DFT results

formula	symmetry	system	theory	result
La$_{2}$FeRu$_{3}$	R$\bar{3}$m, No. 166	-	r²SCAN	hyperbolic bandwidth 0.00 eV; mean imaginary part of the interband dielectric function from 800 to 2500 nm 61
Zr$_{4}$CoPt	I422, No. 97	-	r²SCAN	minimum Co–Pt interatomic distance 2.73 Å; minimum Zr–Co interatomic distance 2.80 Å
Bi2SeS2	R-3m	-	r2SCAN+rVV10	electric field gradient V$_{zz}$ at Bi 3.31 ×10²¹ V/m²; (V$_{xx}$ − V$_{yy}$)/V$_{zz}$ at the Bi site 0.00; Bi quadrupolar coupling magnitude 33.8 MHz; frequency of the uppermost Bi NQR line 5.63 MHz; electric field gradient V$_{zz}$ at Se 9.47 ×10²¹ V/m²; (V$_{xx}$ − V$_{yy}$)/V$_{zz}$ at the Se site 0.00
La$_{4}$GeSb$_{2}$Se	P2/m, No. 10	recoil-free γ-ray resonance absorption by antimony-121	r2SCAN+rVV10	site-averaged isomer shift δ$_{IS}$ (rel. to InSb) 1.01 mm/s